Calculated properties

| Compound | Space group | Case | Functional | Result |
|---|---|---|---|---|
| LiNd2O3H | Immm | (010) surface, 5.5 Å film | r2SCAN meta-GGA | net spin moment 0.9 μ_B/atom |
| KNaLi₄Ag₂I₈ | Cm | - | r2SCAN meta-GGA | aggregate shear-wave velocity V_S 0.828 km/s; θ_D from the mean sound velocity 83.62 K |
| Ba₃Sr₂CaPd₃Ag₃ | C2 | - | PET-OMat-S (machine-learned potential) | formation energy per atom -0.4 eV/atom |
| Ni3Cu4 | R3m | - | TM | average DOS within approximately ±0.4 eV of the Fermi level 0.840 states/eV per atom; spin polarisation of the electronic states near the Fermi level -38.81 %; max. atomic spin moment m_s 0.524 μB |